First-principles data

With MACE-MPA-0 (machine-learned potential), we obtain for Cu2CdSiSe3Te (space group Cm) a Hill shear modulus of 19.59 GPa, an E_VRH of 52.28 GPa, a Poisson's ratio (Voigt–Reuss–Hill average) of 0.335, a speed of sound (longitudinal, polycrystalline) of 3.845 km/s, a transverse elastic wave velocity in the polycrystal of 1.917 km/s and a Debye temperature from elastic constants of 220.1 K.
Calculations on Sc3Ag2Hg (space group P4/mmm) with PET-OMat-S (machine-learned potential) yield a Hill shear modulus of 30.07 GPa, an E_VRH of 79.80 GPa, an elastic stiffness c11 of 101.5 GPa, an elastic stiffness c12 of 64.91 GPa, an elastic stiffness c13 of 64.89 GPa and an elastic stiffness c33 of 98.73 GPa.
With MACE-MPA-0 (machine-learned potential), we obtain for Sr2OsBiO6 (space group R-3) (with the lattice vectors of Ba2OsBiO6) a Hill shear modulus of 39.28 GPa, an E_VRH of 103.0 GPa, an elastic stiffness c11 of 155.9 GPa, an elastic stiffness c12 of 69.97 GPa, an elastic stiffness c13 of 57.69 GPa and an elastic stiffness c33 of 142.0 GPa.
With GGA-PBEsol, we obtain for CsNa2AgO2 (space group I4/mmm) a Hill shear modulus of 9.98 GPa, an E_VRH of 27.58 GPa, an elastic stiffness c11 of 60.73 GPa, an elastic stiffness c12 of 28.80 GPa and an elastic stiffness c13 of 26.94 GPa.
With PBEsol+D3(BJ), we obtain for rock-salt rubidium hydride (space group Fm-3m) a Hill shear modulus of 10.13 GPa, an E_VRH of 24.58 GPa, an elastic stiffness c11 of 35.84 GPa, an elastic stiffness c12 of 3.53 GPa and an elastic stiffness c44 of 7.34 GPa.
Calculations on Ga4Al3Sb4As3 (space group R3m) with PET-OMAD-S (machine-learned potential) yield a Hill shear modulus of 29.53 GPa, an E_VRH of 75.04 GPa, an elastic stiffness c11 of 98.00 GPa, an elastic stiffness c12 of 33.87 GPa, an elastic stiffness c13 of 29.55 GPa and an elastic stiffness c33 of 108.8 GPa.
Calculations on Cr4Zn2CAs (space group P-3m1) with PET-OMat-S (machine-learned potential) yield a Hill shear modulus of 63.87 GPa, an E_VRH of 171.2 GPa, an elastic stiffness c11 of 236.6 GPa, an elastic stiffness c12 of 135.0 GPa, an elastic stiffness c13 of 144.1 GPa and an elastic stiffness c33 of 299.1 GPa.
With PET-OMat-S (machine-learned potential), we obtain for Ba4PbBr10 (space group I4/m) a Hill shear modulus of 8.72 GPa, an E_VRH of 23.44 GPa, an elastic stiffness c11 of 42.33 GPa, an elastic stiffness c12 of 17.95 GPa, an elastic stiffness c13 of 14.87 GPa and an elastic stiffness c33 of 45.57 GPa.
With MACE-MPA-0 (machine-learned potential), we obtain for Mn2Fe2Pt3 (space group Imm2) a Hill shear modulus of 54.14 GPa, an E_VRH of 142.3 GPa, a Poisson's ratio (Voigt–Reuss–Hill average) of 0.314, a speed of sound (longitudinal, polycrystalline) of 3.793 km/s, a transverse elastic wave velocity in the polycrystal of 1.974 km/s and a Debye temperature from elastic constants of 274.3 K.
With BEEF-vdW, we obtain for barium sulphide (space group P6_3/mmc) a Hill shear modulus of 20.94 GPa, an E_VRH of 53.25 GPa, an elastic stiffness c11 of 61.62 GPa, an elastic stiffness c12 of 28.68 GPa and an elastic stiffness c13 of 19.38 GPa.
With PET-OMat-S (machine-learned potential), we obtain for MgZr4N5 (space group I4/m) a Hill shear modulus of 151.3 GPa, an E_VRH of 369.4 GPa, an elastic stiffness c11 of 433.3 GPa, an elastic stiffness c12 of 117.6 GPa, an elastic stiffness c13 of 103.9 GPa and an elastic stiffness c33 of 471.1 GPa.
Calculations on K2TlAs (space group Amm2) with GGA-PBEsol yield a Hill shear modulus of 8.00 GPa, an E_VRH of 20.72 GPa, a Poisson's ratio (Voigt–Reuss–Hill average) of 0.295, a speed of sound (longitudinal, polycrystalline) of 2.559 km/s, a transverse elastic wave velocity in the polycrystal of 1.381 km/s and a Debye temperature from elastic constants of 139.8 K.
With SevenNet-l3i5 (machine-learned potential), we obtain for InGaMgSe4 (space group R3m) a Hill shear modulus of 9.89 GPa, an E_VRH of 26.09 GPa, an elastic stiffness c11 of 57.91 GPa, an elastic stiffness c12 of 28.99 GPa, an elastic stiffness c13 of 11.04 GPa and an elastic stiffness c33 of 25.17 GPa.
Calculations on CaPb2Te3 (space group P-3m1) with PET-OMAD-S (machine-learned potential) yield a Hill shear modulus of 21.39 GPa, an E_VRH of 53.43 GPa, an elastic stiffness c11 of 62.72 GPa, an elastic stiffness c12 of 16.32 GPa, an elastic stiffness c13 of 27.68 GPa and an elastic stiffness c33 of 50.68 GPa.
With GFN1-xTB (tight binding), we obtain for Ti3C2N (space group Immm) a Hill shear modulus of 132.5 GPa, an E_VRH of 339.8 GPa, a Poisson's ratio (Voigt–Reuss–Hill average) of 0.282, a speed of sound (longitudinal, polycrystalline) of 9.140 km/s, a transverse elastic wave velocity in the polycrystal of 5.035 km/s and a Debye temperature from elastic constants of 785.6 K.
With EAM (force field), we obtain for Pt5Cu3 (space group Cmmm) a Hill shear modulus of 62.58 GPa, an E_VRH of 171.9 GPa, a Poisson's ratio (Voigt–Reuss–Hill average) of 0.373, a speed of sound (longitudinal, polycrystalline) of 4.134 km/s, a transverse elastic wave velocity in the polycrystal of 1.860 km/s and a Debye temperature from elastic constants of 263.1 K.
Calculations on Ca2Pd2GaSn3 (space group Cm) with PET-OMat-S (machine-learned potential) yield a Hill shear modulus of 23.42 GPa, an E_VRH of 61.63 GPa, a Poisson's ratio (Voigt–Reuss–Hill average) of 0.316, a speed of sound (longitudinal, polycrystalline) of 3.638 km/s, a transverse elastic wave velocity in the polycrystal of 1.887 km/s and a Debye temperature from elastic constants of 222.1 K.
With MACE-MPA-0 (machine-learned potential), we obtain for MgGeAl2In2O8 (space group Cm) a Hill shear modulus of 47.34 GPa, an E_VRH of 126.6 GPa, a Poisson's ratio (Voigt–Reuss–Hill average) of 0.337, a speed of sound (longitudinal, polycrystalline) of 6.137 km/s, a transverse elastic wave velocity in the polycrystal of 3.045 km/s and a Debye temperature from elastic constants of 446.8 K.
Calculations on P3Te2S2 (space group C2/m) with PET-MAD-S 1.6 (machine-learned potential) yield a Hill shear modulus of 9.45 GPa, an E_VRH of 24.51 GPa, a Poisson's ratio (Voigt–Reuss–Hill average) of 0.297, a speed of sound (longitudinal, polycrystalline) of 2.821 km/s, a transverse elastic wave velocity in the polycrystal of 1.517 km/s and a Debye temperature from elastic constants of 175.3 K.
Calculations on CsK2Cl3 (space group P-3m1) with PET-MAD-S 1.6+D3(BJ) (machine-learned potential) yield a Hill shear modulus of 9.69 GPa, an E_VRH of 24.71 GPa, an elastic stiffness c11 of 29.84 GPa, an elastic stiffness c12 of 9.42 GPa, an elastic stiffness c13 of 14.94 GPa and an elastic stiffness c33 of 27.27 GPa.
Calculations on NaLaZr2O6 (space group Pmn2_1) with MACE-MPA-0 (machine-learned potential) yield a Hill shear modulus of 69.17 GPa, an E_VRH of 177.7 GPa, a relative energy vs. the R3 polymorph of -15.51 meV/atom, a Poisson's ratio (Voigt–Reuss–Hill average) of 0.285, a speed of sound (longitudinal, polycrystalline) of 6.598 km/s and a transverse elastic wave velocity in the polycrystal of 3.620 km/s.
With PET-OMat-S (machine-learned potential), we obtain for TaWV2C4 (space group C2/m) (with the lattice vectors of ZrWV2C4) a Hill shear modulus of 158.2 GPa, an E_VRH of 392.8 GPa, a Poisson's ratio (Voigt–Reuss–Hill average) of 0.242, a speed of sound (longitudinal, polycrystalline) of 6.709 km/s, a transverse elastic wave velocity in the polycrystal of 3.916 km/s and a Debye temperature from elastic constants of 593.2 K.
Calculations on UPd2Al3 (space group P6/mmm) with PET-OMat-S (machine-learned potential) (remark: not the ground state) yield a Hill shear modulus of 61.82 GPa, an E_VRH of 157.9 GPa, an elastic stiffness c11 of 183.9 GPa, an elastic stiffness c12 of 75.93 GPa, an elastic stiffness c13 of 78.65 GPa and an elastic stiffness c33 of 233.3 GPa.
Calculations on yttrium dicarbide (space group C2/c) with PET-OMat-S (machine-learned potential) yield a Hill shear modulus of 40.92 GPa, an E_VRH of 107.3 GPa, a Poisson's ratio (Voigt–Reuss–Hill average) of 0.311, a speed of sound (longitudinal, polycrystalline) of 5.811 km/s, a transverse elastic wave velocity in the polycrystal of 3.042 km/s and a Debye temperature from elastic constants of 419.0 K.